## Pt2Ge (#194)
DFT (LDA) results
density of states within about 0.2 eV of the Fermi level: 0.543 states/eV per atom

## GeO2 (P6422), on the lattice of TiO2
r²SCANh results
calculated band gap: 2.98 eV
lab value: unstrained GeO2 (amorphous): optical gap = 5.63 eV